When Al(CH$_3$)F* → Al(CH$_3$)* + F* on Pt(111) is calculated with r2SCAN+rVV10//rev-vdW-DF2 (remark: this method puts whole depositions too far uphill; a bond is so stretched that an adsorbate may be little more than its pieces), the ΔE$_{rxn}$ (species adsorbed separately) is 1.98 eV.
We ran rev-vdW-DF2 on the reaction SiCl4* → SiCl3* + Cl* on Si-terminated IrSi(011) (axes b < a < c) precovered with 10.2 P per nm² (1.57 nm² cell) (remark: not checked against measurements; the surface itself rearranges; the layer rearranges into a higher form than its reference, and a lower one may exist; an adsorbed state may be short-lived) and found that its ΔE$_{rxn}$ (species adsorbed separately) is 0.14 eV.
When the etch step (*Cl)2(*O)TiCl2 → the surface without it + TiCl4(g) (TiCl4 leaving; once the site has reacted with 4 HCl) on pristine anatase TiO$_2$(001) (1.28 nm^2 surface supercell) is calculated with rev-vdW-DF2//r2SCAN+rVV10 (remark: not checked against measurements; it's only for a move to another site; the surface is metastable, as it has a lower form), the reaction energy with the adsorbed products as the final state is 0.93 eV.
When the elementary step SiHCl$_3$* → SiHCl$_2$* + Cl* on CoSi(100) (Co/Si termination, Si precoverage 13.7 nm⁻²) (cell cross-section 1.17 nm^2) is calculated with r2SCAN+rVV10//rev-vdW-DF2 (remark: not checked against measurements; the slab's lower magnetic state isn't used), the ΔE$_{rxn}$ (species adsorbed separately) is -1.07 eV.
When the reaction Si-O + HF → Si-F + H-O of one molecule with one Si-O bond in amorphous Na2Si2O5 (at one 1.61 Å bond picked as typical, with the attacked Si bonded to 4 O, and the leaving O to 2 Si at an angle of 162° to the bond) is calculated with r2SCAN on r2SCAN+rVV10 geometries (remark: the same calculation in r2SCAN+rVV10 missed its lab check on reaction energies; a learned potential made the glass; other bonds change too; the search is unsure in glasses with a metal), the reaction energy ΔE referenced to the isolated molecule and the bare glass, negative if favorable is -0.07 eV.
When HCHO* dissociating to CH$_2$* + O* on Rh(111) at 2.5 Me-amd/nm² (1.57 nm² cell, Me-amd: N,N'-dimethylacetamidinate) is calculated with RPBE//rev-vdW-DF2 (remark: not checked against measurements), the ΔE$_{rxn}$ (species adsorbed separately) is -0.06 eV.
When PH$_2$* → PH* + H* on Al/Cu-terminated η2-CuAl(001) (axes b < c < a) is calculated with optB88-vdW//rev-vdW-DF2 (remark: not checked against measurements), the ΔE$_{rxn}$ (species adsorbed separately) is -0.05 eV.
We ran RPBE//rev-vdW-DF2 on the reaction AlCl2I* → AlClI* + Cl* on Al/Cu-terminated θ-CuAl2(101) (remark: this method puts whole depositions too far uphill) and found that its ΔE$_{rxn}$ (species adsorbed separately) is -0.02 eV.
We ran rev-vdW-DF2//r2SCAN+rVV10 on the reaction O-GaEt(OH)* + H2O → O-Ga(OH)2* + C2H6 (co-reactant's ligand exchange; following O-H* + GaEt3 → O-GaEt2* + C2H6 and then O-GaEt2* + H2O → O-GaEt(OH)* + C2H6; the grafted Ga is bonded to one O and one OH of the surface) on α-cristobalite SiO$_2$(101) at a hydroxyl coverage of 4.9 nm⁻² (one OH per silanol Si) (slab area 1.63 nm² per cell) (remark: not checked against measurements) and found that its reaction energy from separated reactants to separated products is 0.04 eV, its reaction energy ΔE at the best site sampled, with reactants and products at infinite separation is -0.49 eV, its energy of reaction with all products still adsorbed, relative to the isolated reactants is -0.25 eV and its ΔE for desorption of the volatile product is 0.29 eV.
When the reaction cyclo[CCCH2CH2CH(O)CCH2CH]* + O* → cyclo[CCCH2CH2CH(O)CCHCH]* + OH* on Ir(100) is calculated with r2SCAN+rVV10//rev-vdW-DF2 (remark: not checked against measurements), the ΔE$_{rxn}$ (species adsorbed separately) is -0.26 eV.
We ran RPBE//rev-vdW-DF2 on the decomposition of C$_2$H$_2$* to CHC* and H* on the Sc/Si-terminated (010) surface of ScSi indexed with c < a < b (remark: not checked against measurements) and found that its ΔE$_{rxn}$ (species adsorbed separately) is 0.09 eV.
We ran r2SCAN+rVV10//rev-vdW-DF2 on the formation of 2 H* from surface-bound H$_2$ on the (0001) facet of Ru with PF$_3$ already adsorbed at an areal density of 2.9 nm⁻² (cell cross-section 1.02 nm^2) (remark: not checked against measurements) and found that its ΔE$_{rxn}$ (species adsorbed separately) is -0.64 eV.